Calculated properties

clean (110) face of TiO₂ in the rutile structure, surface Ti atom (bonded to 5 O, and to O of the adsorbate; 1.3 Å below the adsorbate-free surface's top heavy atom) beside reacted MoO2Cl2 (split into ClMoO2 (on O and Ti) and Cl (on Ti)), coverage 0.87 × 10¹⁴ cm⁻² by r2SCAN+rVV10 (remark: other products may be lower) -> shortest Ti–O bond length 1.91 angstrom, largest bonded Ti–O distance 2.00 angstrom, Ti(surface)-O(adsorbate) bond distance 2.10 angstrom